DFT results

r2SCAN+rVV10 run on (2×1)-reconstructed Si(100) carrying one Cl on every dimer atom, etch step (*Si)2GeCl2 + Cl2(g) → (*Si)GeCl3 + *SiCl (Cl2 breaking the Ge-Si back bond; once the site has reacted with 1 Cl2; Ge in place of the reacting Si atom), A = 1.18 nm² per surface cell (remark: not checked against measurements; includes the strain of a crowded layer) finished: adsorption energy before reaction (negative if bound) = -0.19 eV, reaction energy from the separated reactants to the product = -2.39 eV
r2SCAN+rVV10 run on a-SiO2 slab carrying 1.4 free OH per nm² of surface, etch step (*O)3Si(OH) + HF(g) → (*O)2SiF(OH) + *OH (HF breaking the Si-O back bond), scission of the 1.64 Å bond at the Si with starting Si-O bonds of 1.62, 1.64, 1.64 and 1.66 Å, in-plane cell area 1.45 nm² (remark: not checked against measurements; a lower adsorbed state, with the proton already passed, may exist; one patch of a glass that a learned potential made; one site of one small amorphous model; the surface is metastable, as it has a lower form) finished: reactant adsorption energy (negative if bound) = -0.65 eV